Simulation summary

We ran r2SCAN+rVV10 on a free-standing (001) film of 8 cation layers cut from polar orthorhombic (Pca21) Hf0.5Zr0.5O2 (polar axis c, Hf and Zr in alternate planes, in-plane lattice relaxed, with areas as cut, bare, faces named by its polarization as cut) (remark: not checked against measurements; the film left that phase as it relaxed, and what it became depends on the search) and found that its average cation Bader charge in cation layer 7 (counted from the positive polar surface) is 2.64 e and its average cation Bader charge in cation layer 8 (counted from the positive polar surface) is 2.61 e.
When a freestanding (101)-oriented tetragonal ZrO2 (P42/nmc) thin film with a thickness of 8 cation layers (indexed on a 3.6 × 3.6 × 5.2 Å cell, with 4 × (O replaced by 2 F) on each face per 45 Å² cell) is calculated with r2SCAN+rVV10 (remark: not checked against measurements; it may have no barrier to the lower form; only metastable), the layer-averaged cation Bader charge (cation layer 7, numbered from the side with the higher vacuum level) is 2.69 e and the layer-averaged cation Bader charge (cation layer 8, numbered from the side with the higher vacuum level) is 2.74 e.